First-principles data

gas-phase ion-pair formation e⁻ + TiF4(NCMe) → TiF3(NCMe)⁺ + F⁻ + e⁻, NCMe: acetonitrile | CCSD(T)//ωB97X-D3(BJ) (remark: not checked against measurements; some of this molecule's thresholds have a large triples correction) | 0 K thermochemical threshold energy 8.96 eV
the gas-phase dissociative ionization e⁻ + Hf(NMe2)3(NSi2H6) → Hf(NMe2)3 + NSi2H6⁺ (rearranged) + 2 e⁻ | r²SCAN-D4//ωB97X-D3(BJ) (remark: not checked against measurements) | 0 K thermochemical threshold energy 10.89 eV
gas-phase dissociative electron attachment e⁻ + VPhCl3 → VPhCl2 + Cl⁻ | ωB97M-V//ωB97X-D3(BJ) (remark: not checked against measurements) | 0 K thermochemical threshold energy -0.39 eV
gas-phase dissociative ionization e⁻ + LaCl3(PMe3) → LaCl3⁺ + PMe3 + 2 e⁻ | B2GP-PLYP-D3(BJ)//ωB97X-D3(BJ) (remark: not checked against measurements) | 0 K thermochemical threshold energy 11.55 eV